Relaxed structures from a DFT study of V on Si's site at the 90° Shockley partial in Si (Fd-3m)

They can include metastable forms and reference structures, such as a clean host or a free molecule. Learned potentials proposed many of the starting structures, and made any amorphous part.

The defect in the dipole's cell (Si575V, charge +1, net moment 2 μB), relaxed in r2SCAN:
576
Lattice="18.8433 -18.9121 -0.0004 21.0148 18.9121 -0.0003 0 0 15.3992" pbc="T T T"
Si 16.44 -13.002 0.04
Si 23.079 -12.994 0.045
Si 18.658 -12.212 0.036
Si 25.253 -12.16 0.039
Si 11.927 -9.858 0.027
Si 7.478 -6.656 0.05
Si 9.708 -5.789 0.046
Si 30.716 3.354 0.043
Si 30.712 5.778 0.036
Si 32.94 6.652 0.041
Si 26.256 9.06 0.002
Si 21.788 9.849 -0.001
Si 28.496 9.857 0.031
Si 15.162 12.185 0.017
Si 21.755 12.21 0.037
Si 17.339 13.006 0.033
Si 23.971 12.998 0.047
Si 21.001 -16.154 0.097
Si 16.528 -15.365 0.076
Si 9.698 -3.373 0.067
Si 31.775 -2.862 0.113
Si 5.067 -2.749 0.106
Si 37.868 -0.401 0.142
Si 35.324 2.737 0.078
Si 8.647 2.897 0.129
Si 4.337 3.565 0.1
Si 17.23 15.359 0.08
Si 23.868 15.358 0.088
Si 19.409 16.163 0.085
Si 2.474 0.4 0.187
Si 35.566 0.371 0.156
Si 4.734 -0.394 0.258
Si 31.277 -0.584 0.452
Si 9.091 0.619 0.532
Si 11.362 0.627 1.424
Si 29.053 -0.624 1.489
Si 15.749 -0.397 1.695
Si 26.426 -3.597 1.827
Si 13.151 -3.475 1.825
Si 19.899 -3.545 1.836
Si 28.635 -2.905 1.81
Si 15.452 -2.743 1.822
Si 22.133 -2.739 1.833
Si 22.39 -0.387 1.787
Si 18.014 0.392 1.762
Si 24.634 0.415 1.758
Si 18.289 2.742 1.819
Si 24.961 2.759 1.842
Si 11.776 2.91 1.784
Si 20.524 3.547 1.835
Si 13.991 3.597 1.803
Si 14.052 5.937 1.843
Si 15.291 -9.843 1.926
Si 21.942 -9.85 1.92
Si 28.521 -9.799 1.87
Si 17.522 -9.059 1.917
Si 24.138 -9.044 1.912
Si 30.74 -6.788 1.867
Si 17.558 -6.695 1.878
Si 24.161 -6.7 1.875
Si 13.086 -5.857 1.878
Si 19.791 -5.905 1.872
Si 26.366 -5.933 1.855
Si 27.255 3.508 1.861
Si 20.633 5.907 1.87
Si 27.331 5.88 1.897
Si 16.258 6.706 1.863
Si 22.865 6.699 1.882
Si 9.686 6.797 1.863
Si 16.279 9.053 1.899
Si 22.901 9.062 1.918
Si 11.905 9.808 1.869
Si 25.132 9.848 1.932
Si 18.477 9.854 1.913
Si 17.675 -16.149 2.007
Si 19.878 -15.357 2.01
Si 13.084 -13.022 1.972
Si 19.776 -13 1.967
Si 15.311 -12.215 1.961
Si 21.976 -12.205 1.962
Si 10.815 -9.029 1.955
Si 10.829 -6.623 1.958
Si 32.917 -5.976 1.954
Si 6.322 -5.888 1.98
Si 32.856 -3.644 2.018
Si 6.247 -3.515 2.017
Si 34.985 -2.757 2.02
Si 8.468 -2.65 2.028
Si 31.946 2.658 2.01
Si 5.436 2.767 2.035
Si 34.169 3.517 2
Si 7.566 3.659 2.041
Si 7.506 5.99 1.97
Si 29.596 6.623 1.953
Si 29.611 9.03 1.955
Si 18.439 12.209 1.952
Si 25.109 12.219 1.966
Si 20.637 13.004 1.963
Si 20.526 15.361 2.005
Si 22.726 16.152 2.016
Si 1.377 -0.403 2.089
Si 38.965 0.399 2.067
Si 34.591 -0.413 2.163
Si 5.806 0.42 2.204
Si 32.31 0.319 2.325
Si 8.086 -0.313 2.39
Si 12.377 -0.305 3.42
Si 28.048 0.317 3.477
Si 25.755 -0.396 3.629
Si 14.673 0.406 3.596
Si 25.424 -2.74 3.741
Si 12.028 -2.647 3.741
Si 19.081 -0.401 3.702
Si 21.332 0.409 3.719
Si 14.998 2.751 3.721
Si 17.222 3.537 3.746
Si 10.773 3.756 3.735
Si 18.636 -9.844 3.847
Si 25.224 -9.827 3.841
Si 14.169 -9.05 3.848
Si 20.851 -9.051 3.84
Si 27.422 -9.052 3.797
Si 14.199 -6.669 3.809
Si 20.885 -6.692 3.802
Si 27.426 -6.732 3.782
Si 29.644 -6.052 3.781
Si 16.453 -5.904 3.798
Si 23.099 -5.889 3.795
Si 29.651 -3.748 3.752
Si 16.554 -3.54 3.755
Si 23.204 -3.532 3.76
Si 18.815 -2.753 3.758
Si 28.396 2.662 3.759
Si 21.607 2.761 3.762
Si 23.866 3.553 3.772
Si 17.325 5.894 3.783
Si 23.97 5.915 3.807
Si 10.778 6.061 3.776
Si 12.998 6.74 3.774
Si 19.54 6.696 3.798
Si 26.222 6.687 3.824
Si 13.002 9.06 3.796
Si 19.573 9.055 3.833
Si 15.199 9.835 3.831
Si 21.788 9.849 3.846
Si 20.999 -16.154 3.942
Si 16.549 -15.352 3.929
Si 16.45 -12.991 3.891
Si 23.078 -12.995 3.894
Si 18.667 -12.205 3.887
Si 25.252 -12.161 3.888
Si 11.93 -9.85 3.879
Si 7.478 -6.657 3.9
Si 9.708 -5.789 3.895
Si 9.697 -3.372 3.917
Si 35.35 2.758 3.937
Si 30.726 3.384 3.906
Si 4.335 3.564 3.948
Si 30.717 5.798 3.892
Si 32.948 6.663 3.893
Si 26.255 9.064 3.856
Si 28.497 9.856 3.881
Si 15.17 12.17 3.873
Si 21.756 12.21 3.881
Si 17.344 13 3.884
Si 23.971 12.998 3.894
Si 17.242 15.353 3.933
Si 23.87 15.358 3.933
Si 19.419 16.161 3.94
Si 31.779 -2.885 3.959
Si 5.067 -2.749 3.952
Si 37.931 -0.395 4.019
Si 2.469 0.4 4.017
Si 8.646 2.896 3.979
Si 4.73 -0.394 4.096
Si 35.67 0.402 4.064
Si 31.335 -0.607 4.344
Si 9.088 0.618 4.383
Si 29.09 -0.614 5.318
Si 11.359 0.626 5.275
Si 15.748 -0.396 5.549
Si 22.433 -0.387 5.63
Si 18.011 0.394 5.62
Si 24.701 0.405 5.586
Si 11.775 2.909 5.635
Si 28.52 -9.798 5.719
Si 30.74 -6.784 5.716
Si 17.562 -6.691 5.728
Si 24.168 -6.694 5.724
Si 13.087 -5.855 5.729
Si 19.796 -5.901 5.723
Si 26.374 -5.924 5.702
Si 26.44 -3.585 5.67
Si 13.151 -3.474 5.676
Si 19.906 -3.541 5.687
Si 28.654 -2.894 5.653
Si 15.452 -2.742 5.674
Si 22.142 -2.735 5.682
Si 18.286 2.744 5.671
Si 24.979 2.752 5.686
Si 20.522 3.549 5.689
Si 27.277 3.487 5.692
Si 13.989 3.597 5.655
Si 14.052 5.937 5.697
Si 20.631 5.909 5.722
Si 27.341 5.868 5.74
Si 16.26 6.698 5.713
Si 22.863 6.701 5.735
Si 9.684 6.797 5.713
Si 16.285 9.041 5.748
Si 11.904 9.811 5.719
Si 13.091 -13.015 5.824
Si 19.784 -12.993 5.818
Si 15.318 -12.209 5.812
Si 21.982 -12.2 5.813
Si 15.295 -9.838 5.777
Si 21.947 -9.845 5.77
Si 17.527 -9.055 5.768
Si 10.816 -9.026 5.806
Si 24.143 -9.038 5.761
Si 10.829 -6.621 5.809
Si 32.922 -5.982 5.804
Si 6.319 -5.885 5.828
Si 7.505 5.99 5.82
Si 29.6 6.629 5.808
Si 29.612 9.034 5.808
Si 22.899 9.065 5.77
Si 18.481 9.848 5.762
Si 25.13 9.851 5.784
Si 18.449 12.202 5.798
Si 25.107 12.222 5.816
Si 20.646 12.999 5.812
Si 17.692 -16.141 5.861
Si 19.891 -15.35 5.862
Si 32.863 -3.65 5.867
Si 6.244 -3.513 5.866
Si 34.994 -2.76 5.869
Si 8.466 -2.649 5.878
Si 1.417 -0.401 5.942
Si 39.031 0.413 5.923
Si 31.962 2.662 5.863
Si 5.432 2.767 5.884
Si 34.183 3.526 5.854
Si 7.564 3.658 5.89
Si 20.54 15.355 5.853
Si 22.737 16.151 5.865
Si 34.624 -0.414 6.024
Si 5.795 0.419 6.051
Si 8.079 -0.312 6.239
Si 32.343 0.327 6.202
Si 12.373 -0.306 7.27
Si 28.104 0.334 7.326
Si 14.667 0.405 7.446
Si 19.101 -0.4 7.55
Si 25.801 -0.395 7.485
Si 27.426 -9.046 7.646
Si 27.433 -6.725 7.63
Si 29.651 -6.041 7.631
Si 16.455 -5.902 7.648
Si 23.107 -5.884 7.645
Si 29.666 -3.734 7.599
Si 16.557 -3.538 7.605
Si 23.214 -3.526 7.609
Si 18.82 -2.751 7.608
Si 25.439 -2.735 7.588
Si 12.026 -2.648 7.591
Si 21.366 0.405 7.564
Si 14.997 2.749 7.572
Si 28.418 2.677 7.61
Si 21.616 2.759 7.609
Si 17.22 3.538 7.598
Si 23.877 3.544 7.617
Si 10.771 3.758 7.585
Si 17.324 5.896 7.637
Si 10.778 6.064 7.627
Si 12.996 6.747 7.627
Si 19.539 6.697 7.649
Si 12.999 9.07 7.65
Si 16.457 -12.987 7.742
Si 23.08 -12.992 7.745
Si 18.672 -12.201 7.738
Si 25.255 -12.158 7.739
Si 11.932 -9.847 7.73
Si 18.64 -9.84 7.698
Si 25.228 -9.823 7.691
Si 14.171 -9.048 7.698
Si 20.856 -9.048 7.691
Si 7.475 -6.652 7.748
Si 14.201 -6.667 7.659
Si 20.891 -6.688 7.652
Si 9.707 -5.787 7.745
Si 30.725 5.799 7.744
Si 23.974 5.909 7.655
Si 26.226 6.677 7.668
Si 32.953 6.666 7.745
Si 19.573 9.056 7.685
Si 26.256 9.059 7.703
Si 15.205 9.824 7.677
Si 21.788 9.85 7.698
Si 28.494 9.862 7.729
Si 15.183 12.154 7.712
Si 21.756 12.211 7.735
Si 17.355 12.991 7.728
Si 23.971 13 7.746
Si 21.002 -16.152 7.797
Si 16.559 -15.346 7.781
Si 9.696 -3.371 7.767
Si 31.803 -2.889 7.813
Si 5.068 -2.748 7.805
Si 35.364 2.76 7.788
Si 8.644 2.897 7.829
Si 30.747 3.381 7.764
Si 4.338 3.566 7.8
Si 17.26 15.341 7.772
Si 23.87 15.36 7.788
Si 19.434 16.158 7.784
Si 37.98 -0.394 7.852
Si 2.474 0.402 7.884
Si 35.743 0.411 7.889
Si 4.733 -0.393 7.957
Si 31.424 -0.607 8.246
Si 9.085 0.619 8.232
Si 11.356 0.627 9.124
Si 29.127 -0.619 9.191
Si 15.747 -0.396 9.394
Si 24.743 0.397 9.448
Si 26.442 -3.584 9.52
Si 13.15 -3.474 9.525
Si 19.91 -3.54 9.536
Si 28.658 -2.891 9.505
Si 15.451 -2.742 9.522
Si 22.15 -2.735 9.532
Si 22.457 -0.388 9.486
Si 18.011 0.393 9.46
Si 18.288 2.744 9.519
Si 24.987 2.75 9.538
Si 11.774 2.909 9.484
Si 20.524 3.549 9.534
Si 27.282 3.485 9.542
Si 13.989 3.596 9.504
Si 14.052 5.936 9.544
Si 15.294 -9.841 9.627
Si 21.949 -9.844 9.621
Si 28.523 -9.791 9.57
Si 17.526 -9.057 9.618
Si 24.147 -9.035 9.612
Si 30.742 -6.762 9.573
Si 17.562 -6.692 9.578
Si 24.172 -6.691 9.575
Si 32.941 -6.011 9.644
Si 13.086 -5.855 9.579
Si 19.797 -5.901 9.572
Si 26.381 -5.92 9.552
Si 20.633 5.909 9.57
Si 27.342 5.868 9.59
Si 29.596 6.641 9.649
Si 16.259 6.702 9.566
Si 22.865 6.7 9.581
Si 9.686 6.803 9.563
Si 16.283 9.047 9.604
Si 22.9 9.064 9.619
Si 11.902 9.827 9.576
Si 18.481 9.85 9.615
Si 25.131 9.849 9.631
Si 17.688 -16.145 9.717
Si 19.888 -15.352 9.715
Si 13.09 -13.024 9.673
Si 19.782 -12.995 9.67
Si 15.317 -12.214 9.662
Si 21.982 -12.199 9.664
Si 10.816 -9.024 9.655
Si 10.829 -6.62 9.659
Si 6.32 -5.886 9.68
Si 32.884 -3.692 9.7
Si 6.245 -3.514 9.719
Si 35.014 -2.781 9.702
Si 8.466 -2.649 9.729
Si 31.974 2.618 9.714
Si 5.436 2.769 9.736
Si 34.185 3.511 9.706
Si 7.566 3.662 9.742
Si 7.507 5.994 9.67
Si 29.609 9.042 9.653
Si 18.445 12.204 9.654
Si 25.108 12.22 9.666
Si 20.643 13.001 9.665
Si 20.534 15.358 9.71
Si 22.733 16.152 9.721
Si 1.404 -0.4 9.806
Si 34.734 -0.426 9.828
Si 39.007 0.406 9.798
Si 5.801 0.421 9.906
Si 8.082 -0.312 10.092
Si 32.512 0.282 10.082
Si 12.374 -0.305 11.119
Si 28.146 0.326 11.236
Si 14.67 0.405 11.293
Si 12.026 -2.647 11.441
Si 19.09 -0.4 11.39
Si 25.826 -0.423 11.363
Si 21.348 0.407 11.397
Si 14.998 2.749 11.42
Si 17.221 3.538 11.446
Si 10.772 3.758 11.435
Si 18.635 -9.846 11.548
Si 25.241 -9.805 11.542
Si 14.169 -9.051 11.547
Si 20.852 -9.051 11.54
Si 27.443 -9.017 11.497
Si 14.2 -6.669 11.508
Si 20.888 -6.691 11.502
Si 27.46 -6.684 11.484
Si 29.682 -5.96 11.489
Si 16.454 -5.904 11.497
Si 23.105 -5.888 11.495
Si 29.719 -3.616 11.469
Si 16.555 -3.54 11.453
Si 23.213 -3.53 11.461
Si 18.817 -2.752 11.454
Si 25.446 -2.756 11.45
V 30.701 -0.635 11.523
Si 28.422 2.686 11.464
Si 21.613 2.76 11.455
Si 23.874 3.549 11.462
Si 17.325 5.895 11.486
Si 23.973 5.912 11.502
Si 10.779 6.063 11.475
Si 12.998 6.741 11.473
Si 19.54 6.697 11.499
Si 26.225 6.68 11.516
Si 13.002 9.063 11.494
Si 19.573 9.057 11.536
Si 15.201 9.833 11.536
Si 21.788 9.849 11.547
Si 21.005 -16.15 11.649
Si 16.544 -15.36 11.635
Si 16.446 -12.998 11.594
Si 23.086 -12.985 11.595
Si 18.664 -12.208 11.589
Si 25.262 -12.145 11.588
Si 11.931 -9.85 11.578
Si 7.476 -6.654 11.6
Si 9.707 -5.788 11.596
Si 9.696 -3.372 11.617
Si 31.908 -2.751 11.592
Si 35.347 2.735 11.645
Si 30.738 3.406 11.589
Si 30.717 5.813 11.578
Si 32.948 6.663 11.591
Si 26.256 9.061 11.552
Si 28.496 9.859 11.581
Si 15.173 12.168 11.582
Si 21.756 12.21 11.586
Si 17.349 12.996 11.586
Si 23.971 12.998 11.596
Si 17.241 15.346 11.636
Si 23.869 15.358 11.639
Si 19.421 16.158 11.642
Si 5.067 -2.748 11.656
Si 37.938 -0.4 11.736
Si 2.475 0.403 11.738
Si 8.646 2.896 11.679
Si 4.341 3.571 11.651
Si 4.733 -0.393 11.808
Si 35.671 0.376 11.795
Si 9.088 0.618 12.083
Si 11.36 0.627 12.974
Si 15.748 -0.397 13.243
Si 29.037 -0.541 13.313
Si 22.422 -0.389 13.314
Si 18.011 0.393 13.308
Si 24.688 0.404 13.274
Si 11.776 2.909 13.334
Si 28.522 -9.793 13.418
Si 30.74 -6.773 13.411
Si 17.556 -6.7 13.427
Si 24.169 -6.693 13.425
Si 13.086 -5.856 13.428
Si 19.79 -5.907 13.421
Si 26.378 -5.923 13.409
Si 26.448 -3.587 13.387
Si 13.151 -3.475 13.374
Si 19.902 -3.545 13.383
Si 28.658 -2.857 13.397
Si 15.452 -2.743 13.371
Si 22.139 -2.739 13.379
Si 18.288 2.743 13.368
Si 24.976 2.752 13.382
Si 20.524 3.548 13.382
Si 27.272 3.491 13.394
Si 13.991 3.596 13.353
Si 14.053 5.935 13.394
Si 20.633 5.908 13.42
Si 27.338 5.87 13.436
Si 16.26 6.702 13.416
Si 22.865 6.7 13.431
Si 9.686 6.802 13.411
Si 11.904 9.819 13.412
Si 13.061 -13.058 13.52
Si 19.78 -12.997 13.519
Si 15.293 -12.236 13.51
Si 21.98 -12.201 13.513
Si 15.282 -9.857 13.476
Si 21.946 -9.846 13.469
Si 17.516 -9.067 13.467
Si 10.815 -9.028 13.505
Si 24.144 -9.037 13.462
Si 10.829 -6.622 13.508
Si 32.91 -5.952 13.495
Si 6.32 -5.887 13.53
Si 31.884 2.569 13.523
Si 34.124 3.464 13.545
Si 7.507 5.994 13.519
Si 29.598 6.628 13.503
Si 16.283 9.046 13.455
Si 29.61 9.033 13.506
Si 22.9 9.064 13.468
Si 25.131 9.849 13.481
Si 18.48 9.851 13.466
Si 18.443 12.206 13.507
Si 25.108 12.22 13.516
Si 20.642 13 13.516
Si 17.685 -16.148 13.566
Si 19.885 -15.354 13.565
Si 32.841 -3.612 13.553
Si 6.245 -3.514 13.568
Si 34.983 -2.748 13.559
Si 8.467 -2.649 13.579
Si 34.419 -0.438 13.647
Si 31.955 0.143 13.611
Si 5.436 2.768 13.586
Si 7.567 3.661 13.591
Si 20.531 15.356 13.56
Si 22.73 16.15 13.57
Si 1.403 -0.402 13.656
Si 39.006 0.404 13.65
Si 5.801 0.42 13.757
Si 8.083 -0.312 13.942
Si 12.377 -0.306 14.969
Si 14.672 0.404 15.144
Si 27.909 0.368 15.146
Si 19.088 -0.402 15.24
Si 25.671 -0.399 15.219
Si 21.345 0.407 15.248
Si 27.423 -9.052 15.347
Si 27.427 -6.733 15.335
Si 29.646 -6.056 15.332
Si 16.452 -5.906 15.346
Si 23.096 -5.893 15.345
Si 29.66 -3.753 15.319
Si 16.554 -3.541 15.302
Si 23.196 -3.537 15.31
Si 18.816 -2.754 15.304
Si 25.416 -2.75 15.298
Si 12.027 -2.648 15.291
Si 14.999 2.749 15.27
Si 28.369 2.69 15.335
Si 21.611 2.759 15.305
Si 17.222 3.537 15.296
Si 23.871 3.549 15.312
Si 10.773 3.759 15.284
Si 17.325 5.894 15.336
Si 10.779 6.065 15.324
Si 12.998 6.745 15.321
Si 19.54 6.697 15.349
Si 13 9.068 15.34
Si 18.631 -9.85 15.396
Si 25.225 -9.826 15.391
Si 14.165 -9.055 15.396
Si 20.848 -9.056 15.389
Si 14.198 -6.672 15.357
Si 20.881 -6.696 15.351
Si 23.972 5.912 15.351
Si 26.225 6.68 15.367
Si 19.573 9.056 15.386
Si 15.196 9.846 15.377
